Simulation summary

According to r2SCAN, Zr15C10N2O3 (P-1) (far pair) has a minimum N–N separation of 5.477 Å.

At the r2SCAN level, Sr2In4O7N (P1) (two solute atoms far from each other) shows a minimum N–N separation of 3.911 Å.